Computed values

RhPt3 (R-3m) by vdW-DF-cx (remark: doubtful: it includes the strain energy of another functional's geometry) => formation energy 0.0 eV per atom
Y5AuTe4 (I4/m) by PET-OMAD-S (machine-learned potential) => formation energy -1.3 eV per atom